r2SCAN+rVV10 gives initially bare GaAs(110), after adsorbing 8.9 Cl per nm² (1.35 nm² cell) (remark: a rebuilt layer, which a real surface needn't reach; from a provisional projection) an initial-state average ICOHP of the back bonds to As left unbroken, for surface Ga that gains 1 added Cl neighbors of -4.97 eV and a ⟨ICOHP⟩ of intact Ga–As backbonds, after modification, surface Ga with 1 added Cl of -5.16 eV.